- AuAgNi8 (P2/m): SevenNet-l3i5 (machine-learned potential) minimum optical phonon frequency ω_min at the Γ point (imaginary modes negative) 16.14 cm⁻¹
- Sn2Si2CGe3 (Amm2): r²SCAN volume 21.9 Å³/atom
- GaZnTaHf (I-4m2): MS-B86bl volume 16.7 Å³/atom
- InTlTeS4 (I-4): GGA-PBEsol (remark: doubtful) low-frequency dielectric constant 20.8